formula & system & theory & remark & result \\
\hline
H solute at a Σ7 (111) twist boundary in fcc Cu & most favorable interstitial site, 1 solute per 1.16 nm² of boundary & DFT (r2SCAN) & this method missed its lab check & segregation energy from an interstitial site in bulk Cu (negative if bound) -0.16 eV \\
interfacial H at coincident Cu(111)/w-AlN(000$\bar{1}$) (N-terminated) & one solute per 0.72 nm² of interface, lattice-matched at 13:9 surface cells with a 13.9° twist, mismatch strain of -2.2% and -2.2% taken up by AlN & RPBE & not checked against measurements; an idealized interface, with no sites tried inside the AlN; the cell's two interfaces act on each other across the thin layer & segregation energy from an interstitial site in bulk Cu (negative if bound) (most stable site) -1.21 eV \\